DFT results

Calculations on Ti2MnIr2AuAl2 (P-4m2, No. 115) with DFT (r2SCAN) yield a shear modulus of 90.8 GPa, a Young modulus of 239 GPa, a Poisson coefficient of 0.31, a crystal density of 11.4 g/cc, a bulk modulus of 213 GPa and an elastic anisotropy (universal index) of 0.62.
With DFT (r2SCAN), we obtain for the lanthanum nickel silicide La3Ni2Si3 (Cmcm, No. 63) a cell volume per atom of 21.1 Å3/atom.
With DFT (r2SCAN), we obtain for Ca2AuAl7 (P4mm) an occupation n_5d per Au atom of 9.6, a band center ε_5d − E_F of occupied Au states of -5.70 eV, an occupation n_3p per Al atom of 2.4 and a band center ε_3p − E_F of occupied Al states of -3.27 eV.
Calculations on C16H28N2O16S2 (P-1, No. 2) with r2SCAN+rVV10 yield an energy spacing of the two uppermost valence bands of 0.12 eV.
With DFT (r2SCAN), we obtain for the scandium gallium tin oxide Sc4GaSnO (Cmcm, No. 63) a mean net atomic charge of Sc from Bader analysis of 1.47 e, a mean net atomic charge of Ga from Bader analysis of -2.19 e, a mean net atomic charge of Sn from Bader analysis of -2.17 e and a mean net atomic charge of O from Bader analysis of -1.53 e.
Calculations on RbPuSn2Br8 (P-1) with hybrid DFT (HSE06) yield a calculated energy band gap of 2.95 eV.
With DFT (r2SCAN), we obtain for TbNiAl2 (Cmcm) an ω_p of 3.92 eV, a root-mean-square Fermi velocity of 5.15 ×10⁵ m/s, a resistivity–mean free path product (ρλ) of 17.5 ×10⁻¹⁶ Ω m², a smallest intraband plasma frequency of 3.14 eV, an ω_p,max of 4.70 eV and a resistivity × MFP along the best axis of 12.2 ×10⁻¹⁶ Ω m².
Calculations on PtCu2 (C2/m) with DFT (r2SCAN) yield a volume-normalized absorption cross section of a small nanosphere in water (400–700 nm) of 17 μm²/μm³ and a volume-normalized absorption cross section of a small nanosphere in water (700–1350 nm) of 4.8 μm²/μm³.
Calculations on the potassium cerium protactinium sulfide K3Ce3PaS8 (R-3m, No. 166) with r2SCAN+rVV10 yield a density-of-states mass of conduction electrons of 3.0 m_0, a N_C (300 K) of 1.3e+20 cm^-3, a splitting between the lowest CB and the next like-spin CB of 0.01 eV, an energy of the opposite-spin conduction band minimum above the CBM of 0.22 eV, an effective mass of holes of 40 m_0 and a density of states effective mass of holes of 7.9 m_0.
Calculations on the thallium cerium scandium sulfide Tl3CeSc2S6 (C2/m, No. 12) with r2SCAN+rVV10 shifted to the HSE06 gap yield a refractive index in the long-wavelength limit of 2.51, an ε_∞ of 6.31, an index of refraction n for 589 nm light of 2.66, a double refraction at long wavelengths of 0.087, a birefringence at a wavelength of 589 nm of 0.117 and a direct absorption edge (α = 1 μm⁻¹) of 2.33 eV.
With hybrid DFT (HSE06), we obtain for the thallium calcium osmium oxide Tl2CaOsO6 (C2/m, No. 12) a calculated energy band gap of 0.40 eV.
With r2SCAN+U, we obtain for the zinc tantalum molybdenum oxide Zn2TaMoO6 (P21/m, No. 11) a shear modulus of 84.2 GPa, a Young modulus of 221 GPa, a Poisson coefficient of 0.31, a crystal density of 7.65 g/cc, a bulk modulus of 198 GPa and an elastic anisotropy (universal index) of 0.42.
With DFT (r2SCAN), we obtain for Sr4Tl2N (I41/amd) an ε_1 at 633 nm of -1.1 and an imaginary part of the dielectric function at 633 nm of 18.
Calculations on half-Heusler MnPdSb (F-43m) with DFT (r2SCAN) yield a shear modulus of 29.3 GPa, a Young modulus of 80.2 GPa, a Poisson coefficient of 0.37, a crystal density of 7.87 g/cc, a bulk modulus of 103 GPa and an elastic anisotropy (universal index) of 0.68.
Calculations on TbMoO4Cl (C2/m, No. 12) with hybrid DFT (HSE06) (remark: 4f levels left out) yield a calculated energy band gap of 3.83 eV.
Calculations on Mg2Co5ZnB2 (P4/mbm) with DFT (r2SCAN) yield a resistivity–mean free path product along the worst axis of 32.4 ×10⁻¹⁶ Ω m² and a degree of transport spin polarisation of 41 %.
Calculations on the rubidium silver ruthenium chloride RbAgRuCl6 (C2, No. 5) with r2SCAN+rVV10 shifted to the HSE06 gap yield a calculated absorption onset energy minus bandgap of 0.05 eV, a direct absorption edge (α = 10 μm⁻¹) of 1.60 eV, a direct-transition absorption coefficient α(589 nm) of 4.4 per μm and a limiting efficiency of a 0.5-micrometre-thick solar cell based on the direct absorption spectrum of 30.9 %.
Calculations on Y6Si2Te3Se (C2/m, No. 12) with hybrid DFT (HSE06) yield a calculated energy band gap of 0.00 eV.
With hybrid DFT (HSE06), we obtain for (NO)(IF5)(NO3) (P-1) a calculated minimum vertical gap between the valence and conduction bands of 3.29 eV, a calculated band gap including spin-orbit coupling of 3.25 eV and a calculated spin-orbit-corrected direct band-gap energy of 3.28 eV.
With r2SCAN+rVV10, we obtain for Rb2PbNp2Se6 (C2/m) a hole effective mass along [010] of 3.0 m_0, a hole effective mass at 7 degrees from the crystallographic a direction of 7.2 m_0 and a hole effective mass at 7 degrees from the direction perpendicular to the ab plane of 29 m_0.
Calculations on Rb2NaYbF6 (R-3) with DFT (r2SCAN) yield an E_hull of 0.0 meV/atom, a cohesive energy (E_coh) of 4.46 eV per atom, a crystal density of 4.73 g/cc and a formation energy E_f calculated with spin–orbit coupling (SOC) of -3.480 eV per atom.
With DFT (r2SCAN), we obtain for the tantalum cobalt boride Ta3CoB7 (Cmcm, No. 63) a total DOS at the Fermi energy calculated with SOC of 0.34 per eV per atom and a cohesive energy including spin-orbit coupling of 7.00 eV per atom.
Calculations on C14H11LiO4 (P-1, No. 2) with r2SCAN+rVV10 yield a density-of-states mass of conduction electrons of 2.6 m_0, a N_C (300 K) of 1.1e+20 cm^-3, a ΔE to next CB of 0.02 eV, an effective mass of holes of 3.5 m_0, a density of states effective mass of holes of 7.1 m_0 and a VB effective density of states at 300 K of 4.7e+20 cm^-3.
With DFT (r2SCAN), we obtain for the lead bismuth oxide PbBi3O7 (C2221, No. 20) a formation energy of -1.10 eV per atom.
With DFT (r2SCAN), we obtain for the Sr-Rh-Zn compound SrRhZn11 (C2/m, No. 12) a ħω_p (intraband, unscreened) of 4.84 eV, a minimum unscreened plasma energy over polarizations of 3.65 eV, a lowest plasmon excitation energy of 12.16 eV, a plasmonic quality factor −ε_1/ε_2 at 633 nm of 0.57, a solar absorptivity of the opaque material of 29 % and a visible light transmittance of a 10 nm film of 21 %.
Calculations on Ni12InSb3 (P4/mmm) with DFT (r2SCAN) yield a mean Bader atomic volume of nickel of 11.5 Å³, a mean Bader atomic volume of indium of 14.2 Å³ and a mean Bader atomic volume of antimony of 16.1 Å³.
With r2SCAN+rVV10, we obtain for RbYSe2 (P63/mmc) an energy spacing of the two uppermost valence bands of 0.00 eV.
With r2SCAN shifted to the HSE06 gap+SOC, we obtain for the sodium barium iridium fluoride NaBaIrF6 (P312, No. 149) a refractive index for 589 nm light polarised normal to the c axis of 1.51 and a refractive index n_c at 589 nm of 1.52.
Calculations on the magnesium iron tin oxide MgFe2SnO6 (R3, No. 146) with r2SCAN+U shifted to the HSE06 gap yield a refractive index in the long-wavelength limit of 2.09, an ε_∞ of 4.37, an index of refraction n for 589 nm light of 2.17, a double refraction at long wavelengths of 0.054, a birefringence at a wavelength of 589 nm of 0.061 and a constringence of 18.
With r2SCAN+rVV10, we obtain for the cesium sodium lanthanum chloride CsNa2LaCl6 (R3, No. 146) a m_h (∥ ab) of 4.3 m_0 and a hole effective mass along the c axis of 36 m_0.
With DFT (r2SCAN), we obtain for LiGdSn (P63mc) a magnitude of the Gd spin magnetic moment with spin-orbit coupling of 7.17 μB.
Calculations on the zinc indium gallium chloride Zn2InGaCl6 (C2/c, No. 15) with r2SCAN+rVV10 yield a cell volume per atom of 24.8 Å3/atom.